Q: What does r²SCAN give for a (0001) slab of N4 Na1 Ta3 (P3̄m1)?
A: The work function is 2.30 eV.

Task: estimate the r²SCAN result for a (110) slab of Li3 Sn7 Te10 (P4/mmm).
Answer: work function 4.90 eV

Task: estimate the r²SCAN result for the (102) surface of Ta3Re4Al (I4/mmm).
Answer: work function 4.31 eV

Task: estimate the r²SCAN result for a (120) slab of Ni1 Pd3 Si4 (Pmc2₁) (spin-unpolarized).
Answer: work function 4.79 eV